a-InGaZnO4 (cooling rate 270 K/ps), O atom (bonded to 1 In, 1 Ga and 2 Zn at 1.89 to 2.36 Å), defect-free, quenched sample 1 / r2SCAN with semicore states (remark: such values missed their lab check; a learned potential made the glass) / quadrupole coupling C_Q of ¹⁷O: -2.39 MHz
amorphous mixed oxide of indium, gallium and zinc in the atomic proportions 2:1:1, O atom (bonded to 4 In at 2.09 to 2.29 Å), defect-free, quenched sample 6 / HSE06 on r2SCAN geometries (remark: such values missed their lab check; a learned potential made the glass) / quadrupole coupling C_Q of ¹⁷O: -2.02 MHz
amorphous Ga2O3, O atom (bonded to 4 Ga; 3.00 Å from the defect) at an O vacancy holding two H (charge 0; as two H on metals; the missing O was bonded to 3 Ga; nearest metals Ga at 1.7 Å, Ga at 1.9 Å, Ga at 2.1 Å, Ga at 2.9 Å and Ga at 3.2 Å) / LAK on r2SCAN geometries (remark: such values missed their lab check; a learned potential made the glass; the sign means little, as η is near 1) / quadrupole coupling C_Q of ¹⁷O: 2.17 MHz
amorphous In-Zn oxide (In:Zn = 1:5), O atom (bonded to 1 In and 3 Zn; 2.55 Å from the defect) at an O vacancy (charge +2; the missing O was bonded to 4 Zn; nearest metals Zn at 2.0 Å, Zn at 2.4 Å, Zn at 2.4 Å, Zn at 2.5 Å and Zn at 3.2 Å) / LAK on r2SCAN geometries (remark: such values missed their lab check; a learned potential made the glass; includes a lasting rearrangement of the glass) / quadrupole coupling C_Q of ¹⁷O: -2.54 MHz
amorphous In-Zn oxide (In:Zn = 1:3), O atom (bonded to 4 Zn; 3.83 Å from the defect) at interstitial H (charge -1; as H on metal; nearest metals Zn at 1.7 Å, Zn at 1.7 Å, Zn at 2.6 Å, Zn at 2.6 Å and Zn at 2.7 Å) / HSE06 on r2SCAN geometries (remark: such values missed their lab check; a learned potential made the glass; usually not the lowest form at this charge) / quadrupole coupling C_Q of ¹⁷O: -2.42 MHz
amorphous mixed oxide of indium, gallium and zinc in the atomic proportions 5:1:3, O atom (neighbours Zn at 1.92 Å (which has 5 O), Zn at 2.04 Å (4 O), In at 2.17 Å (5 O), In at 2.18 Å (6 O); 2.52 Å from the defect) at interstitial H (charge -1; as H on metal; nearest metals In at 1.9 Å, In at 2.1 Å, Ga at 2.2 Å, Zn at 3.0 Å and Zn at 3.1 Å) / r²SCAN (remark: such values missed their lab check; a learned potential made the glass; usually not the lowest form at this charge; the sign means little, as η is near 1) / quadrupole coupling C_Q of ¹⁷O: 0.83 MHz / field-gradient asymmetry η: 0.93
amorphous mixed oxide of indium, gallium and zinc in the atomic proportions 5:1:6, O atom (bonded to 2 In and 2 Zn; to 3 In and 1 Zn without the defect; 2.99 Å from the defect) at an O vacancy holding two H (charge +2; as one H on metal and a hydroxyl; the missing O was bonded to 1 In and 3 Zn; nearest metals Zn at 1.8 Å, In at 2.0 Å, Zn at 2.4 Å, Zn at 2.4 Å and In at 3.6 Å) / r²SCAN (remark: such values missed their lab check; a learned potential made the glass; includes a lasting rearrangement of the glass) / quadrupole coupling C_Q of ¹⁷O: -1.77 MHz / field-gradient asymmetry η: 0.43
amorphous indium gallium oxide with an atomic In:Ga ratio of 3:1, O atom (bonded to 3 In and 1 Ga; to 2 In and 1 Ga without the defect; 2.39 Å from the defect) at an O vacancy holding two H (charge 0; as two H on metals; the missing O was bonded to 2 In and 2 Ga; nearest metals Ga at 2.1 Å, In at 2.1 Å, Ga at 2.2 Å, In at 2.5 Å and Ga at 3.3 Å) / r²SCAN (remark: such values missed their lab check; a learned potential made the glass) / quadrupole coupling C_Q of ¹⁷O: 2.24 MHz / field-gradient asymmetry η: 0.17
amorphous indium zinc oxide with an atomic In:Zn ratio of 5:1, O atom (bonded to 4 In; to 3 In and 1 Zn without the defect; 3.45 Å from the defect) at interstitial H (charge -1; as a hydroxyl; nearest metals Zn at 2.5 Å, In at 2.6 Å, In at 2.8 Å, In at 2.9 Å and In at 2.9 Å) / r²SCAN (remark: such values missed their lab check; a learned potential made the glass; it may ionize in a larger cell; metals trap two of the electrons, and in HSE06 such forms are almost never as stable as charge +1; includes a lasting rearrangement of the glass) / quadrupole coupling C_Q of ¹⁷O: 2.28 MHz / field-gradient asymmetry η: 0.46
amorphous In-Ga-Zn oxide (In:Ga:Zn = 3:2:1), O atom (bonded to 2 In and 1 Ga; 3.81 Å from the defect) at an O vacancy holding one H (charge -1; as H on metal; the missing O was bonded to 2 In, 1 Ga and 1 Zn; nearest metals Ga at 2.1 Å, In at 2.1 Å, Zn at 2.4 Å, In at 2.5 Å and In at 3.6 Å) / LAK on r2SCAN geometries (remark: such values missed their lab check; a learned potential made the glass; metals trap two of the electrons, and in HSE06 such forms are almost never as stable as charge +1; includes a lasting rearrangement of the glass) / quadrupole coupling C_Q of ¹⁷O: 5.11 MHz
amorphous In-Ga-Zn oxide (In:Ga:Zn = 1:1:2), O atom (bonded to 2 Ga and 1 Zn; 2.60 Å from the defect) at interstitial H (charge -1; as H on metal; nearest metals Zn at 1.7 Å, Zn at 1.8 Å, Ga at 2.2 Å, Zn at 2.9 Å and Zn at 3.1 Å) / LAK on r2SCAN geometries (remark: such values missed their lab check; a learned potential made the glass; usually not the lowest form at this charge; includes a lasting rearrangement of the glass) / quadrupole coupling C_Q of ¹⁷O: 5.21 MHz
amorphous mixed oxide of indium, gallium and zinc in the atomic proportions 1:1:4, O atom (bonded to 2 In, 1 Ga and 1 Zn at 1.91 to 2.20 Å), defect-free, quenched sample 3 / HSE06 on r2SCAN geometries (remark: such values missed their lab check; a learned potential made the glass) / quadrupole coupling C_Q of ¹⁷O: 1.69 MHz
amorphous mixed oxide of indium, gallium and zinc in the atomic proportions 3:1:2, O atom (bonded to 1 Ga and 3 Zn; 3.40 Å from the defect) at interstitial H (charge +1; as a hydroxyl; nearest metals Zn at 2.4 Å, In at 2.7 Å, In at 2.7 Å, In at 2.7 Å and Ga at 3.4 Å) / LAK on r2SCAN geometries (remark: such values missed their lab check; a learned potential made the glass) / quadrupole coupling C_Q of ¹⁷O: -0.81 MHz
amorphous mixed oxide of indium, gallium and zinc in the atomic proportions 4:2:3, O atom (bonded to 1 In, 1 Ga and 1 Zn at 1.80 to 2.05 Å), defect-free, quenched sample 5 / r2SCAN with semicore states (remark: such values missed their lab check; a learned potential made the glass) / quadrupole coupling C_Q of ¹⁷O: 3.42 MHz
amorphous mixed oxide of indium, gallium and zinc in the atomic proportions 1:2:1, O atom (bonded to 1 In, 2 Ga and 1 Zn; 2.55 Å from the defect) at an O vacancy holding two H (charge 0; as two H on metals; the missing O was bonded to 3 In; nearest metals In at 2.1 Å, In at 2.1 Å, In at 2.1 Å, Ga at 3.2 Å and Zn at 3.7 Å) / LAK on r2SCAN geometries (remark: such values missed their lab check; a learned potential made the glass; the sign means little, as η is near 1) / quadrupole coupling C_Q of ¹⁷O: -2.75 MHz
amorphous mixed oxide of indium, gallium and zinc in the atomic proportions 1:3:2, O atom (bonded to 2 Ga and 1 Zn; 3.64 Å from the defect) at interstitial H (charge +1; as a hydroxyl; nearest metals Zn at 2.4 Å, Ga at 2.4 Å, In at 2.7 Å, Zn at 3.1 Å and In at 3.1 Å) / HSE06 on r2SCAN geometries (remark: such values missed their lab check; a learned potential made the glass) / quadrupole coupling C_Q of ¹⁷O: 5.78 MHz
amorphous In2O3, O atom (bonded to 4 In; to 3 In without the defect; 3.46 Å from the defect) at an O vacancy (charge +2; the missing O was bonded to 4 In; nearest metals In at 2.1 Å, In at 2.2 Å, In at 2.3 Å, In at 2.7 Å and In at 3.5 Å) / HSE06 on r2SCAN geometries (remark: such values missed their lab check; a learned potential made the glass; the structure isn't a minimum in HSE06; includes a lasting rearrangement of the glass; the sign means little, as η is near 1) / quadrupole coupling C_Q of ¹⁷O: 2.33 MHz
amorphous indium gallium oxide with an atomic In:Ga ratio of 1:2, O atom (bonded to 2 In and 2 Ga at 1.86 to 2.20 Å), defect-free, quenched sample 1 / HSE06 on r2SCAN geometries (remark: such values missed their lab check; a learned potential made the glass) / quadrupole coupling C_Q of ¹⁷O: -2.75 MHz
amorphous indium zinc oxide with an atomic In:Zn ratio of 1:2, O atom (bonded to 1 In and 3 Zn; 3.64 Å from the defect) at interstitial H (charge -1; as a hydroxyl; nearest metals Zn at 2.3 Å, Zn at 2.4 Å, Zn at 2.5 Å, In at 2.8 Å and Zn at 3.0 Å) / LAK on r2SCAN geometries (remark: such values missed their lab check; a learned potential made the glass; metals trap two of the electrons, and in HSE06 such forms are almost never as stable as charge +1) / quadrupole coupling C_Q of ¹⁷O: -2.27 MHz